Simulation summary

We ran SCAN+rVV10 on MoPt3Se5Te3 (space group P3m1, no. 156) and found that its theoretical energy band gap is 0.00 eV. When CaTe2O5 (space group C2/c) is calculated with HSE06+BSE, the ground-state direct-exciton binding energy is 0.705 eV, the EX (lowest bright state) is 3.718 eV and the refractive index n at 589 nm with electron-hole interaction is 2.295. We ran MACE-MPA-0 (machine-learned potential) on AsS (space group F-43m, no. 216) (remark: doubtful: it includes the strain energy of another functional's geometry) and found that its E − E(C2/c) is 606.3 meV atom⁻¹. We ran MACE-MPA-0 (machine-learned potential) on IrNi7 (space group Fm-3m) (+3% uniaxial strain along [001]) and found that its volume is 11.6 Å³/atom.